DFT results

According to VASP (PBEsol), 4H-SiC:Al ([Al] = 10^20.5 cm⁻³, growth temperature 2200 °C, anion share 1) has a log₁₀ of the free-hole density n_h in cm⁻³ of 20.50, a log10(compensating charge concentration [cm^-3]) of 17.08 and a dopant chemical potential relative to saturation of -0.202 eV. At the HSE (33% exact exchange) defect energies in mass action level, SnSe:Na (N_Na = 10^19.55 cm⁻³, T_growth = 550 °C, anion share = 1) shows a log₁₀ of the free-hole density n_h in cm⁻³ of 19.59, a log₁₀ solid solubility (cm⁻³) of 19.76 and a dopant chemical potential relative to saturation of -0.0680 eV.